The reaction [C8H17S]* + Ru(tmm)(CO)3 → [C8H17S]Ru(tmm)(CO)2* + CO (Ru(tmm)(CO)3 = tricarbonyl(trimethylenemethane)ruthenium) at a full inhibitor layer of 1-octanethiol (bound by OctSH → C8H17S* + ½ H2; 6.1 per nm²), less one molecule per cell, on Cu(111) (clean surface) (1.48 nm² supercell, gas pressure 10 Pa) was studied in transition-state theory on rev-vdW-DF2//r2SCAN+rVV10 (remark: not checked against measurements; a structure isn't fully relaxed; from a constrained structure, not a true saddle; other bonds change too; with estimated vibrations), where its Arrhenius parameter E_a for the rate constant from the adsorbed state at 250 °C equals 3.37 eV, its log10 of the forward rate constant from the adsorbed state (s⁻¹) at 250 °C equals -19.4 and its log10 of the reaction probability per impingement at T = 250 °C equals -33.3.

The reaction Hf(MeCp)2Me2 → HfC13H15* + H* + H* + CH3* (in which further bonds part too; Hf(MeCp)2Me2 = dimethylbis(methylcyclopentadienyl)hafnium) on W(110) (clean surface) (1.13 nm² supercell, gas pressure 10 Pa) was studied in transition-state theory on optB88-vdW//r2SCAN+rVV10 (remark: r2SCAN+rVV10 missed its lab check on sticking probabilities; a higher saddle may lie on the way; crowded by its periodic images; other bonds change too; the adsorbed molecule has a nearly broken bond; with estimated vibrations), where its Arrhenius parameter E_a for the rate constant from the adsorbed state at 250 °C equals 0.15 eV and its log10 of the forward rate constant from the adsorbed state (s⁻¹) at 250 °C equals 12.0.

Within transition-state theory on HSE06-D3(BJ)//r2SCAN+rVV10, the reaction O-H* + MoO2Cl2 → O-MoO2Cl* + HCl at a full inhibitor layer of (dimethylamino)trimethylsilane (bound by SiMe3(NMe2) + H* → SiC3H9* + C2H7N; 2.5 per nm²), less one molecule per cell, on amorphous HfO2 surface bearing 6.7 OH groups per nm² (1.19 nm² supercell, gas pressure 10 Pa) (remark: not checked against measurements; one patch of a glass that a learned potential made; with estimated vibrations) is found to have an Arrhenius parameter E_a for the rate constant from the adsorbed state at 400 °C of 0.73 eV, a log10 of the forward rate constant from the adsorbed state (s⁻¹) at 400 °C of 7.8, a log10 k_r (reverse reaction, k_r in s⁻¹) at 400 °C of 9.6, an Arrhenius activation energy for desorption of the gaseous product at 400 °C of 0.37 eV, a log10 k_des (k_des in s⁻¹) for the gaseous product at 400 °C of 12.9 and a log10 of the reaction probability per impingement at T = 400 °C of 0.0.

Within transition-state theory on ωB97M-V//r2SCAN+rVV10, the reaction O-H* + Ru(EtCp)2 → O-Ru(EtCp)* + EtCpH (Ru(EtCp)2 = bis(ethylcyclopentadienyl)ruthenium) at a full inhibitor layer of bis(dimethylamino)dimethylsilane (bound by SiMe2(NMe2)2 + H* → SiC4H12N* + C2H7N; 2.1 per nm²) on amorphous SiO2 surface bearing 4.1 OH groups per nm² (1.45 nm² supercell, gas pressure 10 Pa) (remark: not checked against measurements; one patch of a glass that a learned potential made; the slab has a lower form; with estimated vibrations) is found to have an Arrhenius parameter E_a for the rate constant from the adsorbed state at 250 °C of 3.20 eV, a log10 of the forward rate constant from the adsorbed state (s⁻¹) at 250 °C of -19.8, a log10 k_r (reverse reaction, k_r in s⁻¹) at 250 °C of 6.6, an Arrhenius activation energy for desorption of the gaseous product at 250 °C of 0.52 eV, a log10 k_des (k_des in s⁻¹) for the gaseous product at 250 °C of 12.7 and a log10 of the reaction probability per impingement at T = 250 °C of -30.3.

The reaction N-H* + Ru(acac)3 → N-Ru(acac)2* + Hacac (Ru(acac)3 = tris(acetylacetonato)ruthenium) at a full inhibitor layer of acetic acid (bound by AcOH + NH2* → C2H3O2* + NH3; 4.3 per nm²), less one molecule per cell, on amorphous Si3N4 with 4.3 NH2 and 4.3 NH per 100 Å² of surface (1.16 nm² supercell, gas pressure 10 Pa) was studied in transition-state theory on optB88-vdW//r2SCAN+rVV10 (remark: not checked against measurements; from a constrained structure, not a true saddle; its edge-sharing tetrahedra may be unusually reactive; one patch of a glass that a learned potential made; the slab has a lower form; with estimated vibrations), where its Arrhenius parameter E_a for the rate constant from the adsorbed state at 250 °C equals 2.66 eV, its log10 of the forward rate constant from the adsorbed state (s⁻¹) at 250 °C equals -14.0 and its log10 of the reaction probability per impingement at T = 250 °C equals -19.4.

Within transition-state theory on ωB97M-V//r2SCAN+rVV10, the reaction OH* + Hacac → acac* + H2O (Hacac = acetylacetone (enol)) on amorphous WO3 with 4.1 OH per nm² (a model of tungsten's native oxide) (1.46 nm² cell, gas at 10 Pa) (remark: r2SCAN+rVV10 missed its lab check on sticking probabilities; one patch of a glass that a learned potential made; with estimated vibrations) is found to have an Arrhenius parameter E_a for the rate constant from the adsorbed state at 250 °C of 1.42 eV, a log10 of the forward rate constant from the adsorbed state (s⁻¹) at 250 °C of -0.7 and a log10 of the reaction probability per impingement at T = 250 °C of -10.2.

The reaction O-H* + HfI4 → O-HfI3* + HI on amorphous Al2O3 surface bearing 7.2 OH groups per nm² (1.11 nm² supercell, gas pressure 10 Pa) was studied in transition-state theory on HSE06-D3(BJ)//r2SCAN+rVV10 (remark: r2SCAN+rVV10 missed its lab check on sticking probabilities; a higher saddle may lie on the way; a lower path may exist; includes a surface proton's move; one patch of a glass that a learned potential made; other bonds change too; the slab has a lower form), where its Arrhenius parameter E_a for the rate constant from the adsorbed state at 250 °C equals 0.99 eV and its log10 of the forward rate constant from the adsorbed state (s⁻¹) at 250 °C equals 2.9.

The reaction Ru(PhEt)(Et-chd) → Ru(PhEt)* + Et-chd* (Ru(PhEt)(Et-chd) = (1-ethyl-1,4-cyclohexadiene)(ethylbenzene)ruthenium) at a full inhibitor layer of ethanol (bound by EtOH → C2H5O* + ½ H2; 5.7 per nm²), less one molecule per cell, on Ru(0001) (clean surface) (1.57 nm² supercell, gas pressure 10 Pa) was studied in transition-state theory on optB88-vdW//r2SCAN+rVV10 (remark: not checked against measurements; from a constrained structure, not a true saddle; the inhibitors move aside, over an unknown barrier; the top may be a constrained point on the way into the layer; with estimated vibrations), where its Arrhenius parameter E_a for the rate constant from the adsorbed state at 250 °C equals 1.81 eV, its log10 of the forward rate constant from the adsorbed state (s⁻¹) at 250 °C equals -3.8, its log10 k_r (reverse reaction, k_r in s⁻¹) at 250 °C equals 7.8 and its log10 of the forward turnover frequency in s⁻¹ at 250 °C, neglecting the reverse reaction equals -11.6.

Within transition-state theory on rev-vdW-DF2//r2SCAN+rVV10, the reaction O-H* + HfCp(NMe2)3 → O-Hf(C5H5)(NMe2)2* + HNMe2 (HfCp(NMe2)3 = (cyclopentadienyl)tris(dimethylamido)hafnium) on Cu2O(100) slab with 5.6 bridge-bonded OH per nm² (native Cu oxide model) (1.43 nm² supercell, gas pressure 10 Pa) (remark: this method missed its lab check on sticking probabilities) is found to have an Arrhenius parameter E_a for the rate constant from the adsorbed state at 250 °C of 0.18 eV, a log10 of the forward rate constant from the adsorbed state (s⁻¹) at 250 °C of 9.9, a log10 k_r (reverse reaction, k_r in s⁻¹) at 250 °C of 7.2 and a log10 of the reaction probability per impingement at T = 250 °C of -1.4.

Within transition-state theory on HSE06-D3(BJ)//r2SCAN+rVV10, the reaction C4H10O3P* + H2 → BuPO3H2 + H* at a full inhibitor layer of butylphosphonic acid (bound by BuPO3H2 + OH* → PC4H10O3* + H2O; 4.5 per nm²) on hydroxylated monoclinic ZrO2(-111) facet bearing 4.5 bridging OH groups per square nanometer (1.33 nm² supercell, gas pressure 10 Pa) (remark: r2SCAN+rVV10 missed its lab check on layers' densities and losses; an unconfirmed saddle; the reference surface relaxed to a lower form; the saddle may be that of another motion; with estimated vibrations) is found to have an Arrhenius parameter E_a for the rate constant from the adsorbed state at 250 °C of 2.73 eV, a log10 of the forward rate constant from the adsorbed state (s⁻¹) at 250 °C of -15.7 and a log10 of the reaction probability per impingement at T = 250 °C of -29.0.

The reaction Ru(EtCp)2 → C14H17Ru* + H* (by C-H scission, on the surface's metal atoms; Ru(EtCp)2 = bis(ethylcyclopentadienyl)ruthenium) at a full inhibitor layer of hexanethiol (bound by HexSH → C6H13S* + ½ H2; 5.6 per nm²) on bare TiN(100) surface (1.78 nm² supercell, gas pressure 10 Pa) was studied in transition-state theory on r2SCAN+rVV10 (remark: not checked against measurements; from a constrained structure, not a true saddle; its electronic state is in doubt; with estimated vibrations), where its Arrhenius parameter E_a for the rate constant from the adsorbed state at 250 °C equals 6.82 eV, its log10 of the prefactor of the reaction from the adsorbed state in s⁻¹ at 250 °C equals 13.5 and its log10 of the forward rate constant from the adsorbed state (s⁻¹) at 250 °C equals -52.2.

Within transition-state theory on HSE06-D3(BJ)//r2SCAN+rVV10, the reaction Si-H* + Ru(EtCp)2 → Si-Ru(EtCp)* + EtCpH (Ru(EtCp)2 = bis(ethylcyclopentadienyl)ruthenium) at a full inhibitor layer of (dimethylamino)trimethylsilane (bound by SiMe3(NMe2) + H* → SiC3H9* + C2H7N; 3.4 per nm²), less one molecule per cell, on Si(100)-(2×1) with one Si–OH and one Si–H per dimer and all Si–OH sites along the same edge of the row (1.18 nm² supercell, gas pressure 10 Pa) (remark: not checked against measurements; with estimated vibrations) is found to have an Arrhenius parameter E_a for the rate constant from the adsorbed state at 250 °C of 3.62 eV, a log10 of the forward rate constant from the adsorbed state (s⁻¹) at 250 °C of -23.8, a log10 k_r (reverse reaction, k_r in s⁻¹) at 250 °C of 2.2 and a log10 of the reaction probability per impingement at T = 250 °C of -33.4.

The reaction Hf(NMe2)4 → C8H23HfN4* + H* (by C-H scission; Hf(NMe2)4 = tetrakis(dimethylamido)hafnium) at a full inhibitor layer of 3-hexyne (bound by hexyne → C6H9* + ½ H2; 3.4 per nm²), less one molecule per cell, on Co(0001) (clean surface) (1.47 nm² supercell, gas pressure 10 Pa) was studied in transition-state theory on rev-vdW-DF2//r2SCAN+rVV10 (remark: not checked against measurements; with estimated vibrations), where its Arrhenius parameter E_a for the rate constant from the adsorbed state at 250 °C equals 0.91 eV, its log10 of the forward rate constant from the adsorbed state (s⁻¹) at 250 °C equals 1.2, its log10 k_r (reverse reaction, k_r in s⁻¹) at 250 °C equals 8.5 and its log10 of the reaction probability per impingement at T = 250 °C equals -12.2.

Within transition-state theory on ωB97M-V//r2SCAN+rVV10, the reaction O-H* + Si3H8 → O-SiH(SiH3)2* + H2 on a-Si2N2O with mixed termination (1.7 NH2 + 3.4 OH + 3.4 NH per nm²) (1.18 nm² supercell, gas pressure 10 Pa) (remark: r2SCAN+rVV10 missed its lab check on sticking probabilities; its edge-sharing tetrahedra may be unusually reactive; one patch of a glass that a learned potential made; the slab has a lower form) is found to have an Arrhenius parameter E_a for the rate constant from the adsorbed state at 250 °C of 1.48 eV, a log10 of the forward rate constant from the adsorbed state (s⁻¹) at 250 °C of -1.8, a log10 k_r (reverse reaction, k_r in s⁻¹) at 250 °C of -7.1 and a log10 of the reaction probability per impingement at T = 250 °C of -13.5.

Within transition-state theory on HSE06-D3(BJ)//r2SCAN+rVV10, the reaction O-H* + HfCl4 → O-HfCl3* + HCl at a full inhibitor layer of bis(dimethylamino)dimethylsilane (bound by SiMe2(NMe2)2 + H* → SiC4H12N* + C2H7N; 3.1 per nm²) on amorphous Ta2O5 surface bearing 4.7 OH groups per nm² (1.27 nm² supercell, gas pressure 10 Pa) (remark: not checked against measurements; an unconfirmed saddle; one patch of a glass that a learned potential made; the slab has a lower form; with estimated vibrations) is found to have an Arrhenius parameter E_a for the rate constant from the adsorbed state at 250 °C of 1.19 eV, a log10 of the forward rate constant from the adsorbed state (s⁻¹) at 250 °C of -0.6 and a log10 of the reaction probability per impingement at T = 250 °C of -13.1.

Within transition-state theory on r2SCAN+rVV10, the reaction Ru(tmm)(CO)3 → Ru(tmm)(CO)2* + CO (Ru(tmm)(CO)3 = tricarbonyl(trimethylenemethane)ruthenium) at a full inhibitor layer of bis(dimethylamino)dimethylsilane (bound by SiMe2(NMe2)2 + H* → SiC4H12N* + C2H7N; 2.0 per nm²) on amorphous TiO2 surface bearing 4.1 OH groups per nm² (1.46 nm² supercell, gas pressure 10 Pa) (remark: not checked against measurements; one patch of a glass that a learned potential made; with estimated vibrations) is found to have an Arrhenius parameter E_a for the rate constant from the adsorbed state at 250 °C of 1.86 eV, a log10 of the prefactor of the reaction from the adsorbed state in s⁻¹ at 250 °C of 12.7, a log10 of the forward rate constant from the adsorbed state (s⁻¹) at 250 °C of -5.1, a log10 k_r (reverse reaction, k_r in s⁻¹) at 250 °C of 10.2, an Arrhenius activation energy for desorption of the gaseous product at 250 °C of 0.30 eV and a log10(ν_des / s⁻¹) of the gaseous product at 250 °C of 14.3.